Computed values

- thermal atomic layer deposition of TaSi$_{2}$ on the Si-terminated TaSi$_{2}$(10$\bar{1}$2) surface using TaCp(CO)4 followed by SiH$_{2}$Cl$_{2}$, doses: 10 Pa for 2 s then 100 Pa for 10 s, with 5 s purges: a mean-field microkinetic model on optB88-vdW//rev-vdW-DF2 (worse than guessing on published processes) (remark: this model missed its lab check; the model has no sink for the precursor's carbon, so any that stays limits growth; some by-products' volatility is assumed; saturation is unsure, as dense layers rebuild the surface; no growth of TaSi2, with solid SiC favoured; that may be false, as this functional puts deposition too far uphill) net per-cycle Si growth at 400 °C -0.0072 atoms/nm²